Simulation summary

r2SCAN+D3(BJ) predicts that Hg8SeSTe6 in Amm2 has a mixing energy relative to Hg4STe3 and Hg4SeTe3 in the I-42m structure of 0.608 meV per atom.